DFT results

With EAM (force field), we obtain for orthorhombic intermetallic Fe14CoNi (Cmmm, #65) a shear modulus (VRH average) of 75.52 GPa and a Young's modulus E in the Hill approximation of 197.4 GPa.